Formula	Space group	System	Method	Remark	Atomic spin population (Voronoi partitioning) [electrons]	s-orbital spin population in the atom's PAW sphere [electrons]	p contribution to the site's PAW-sphere spin magnetisation [electrons]	d contribution to the site's PAW-sphere spin magnetisation [electrons]
monoclinic HfO2	P21/c	S on O's site, charge +3, spin 1/2, on the O site with 3 Hf at a mean 2.08 Å, about C1 symmetry, nucleus: S with 2 O at 1.70 to 1.98 Å and 3 Hf at 2.49 to 2.84 Å, part of the defect and with the most spin	hybrid DFT (HSE06)	this charge is never the stable one	0.498	0.048	0.297	0.016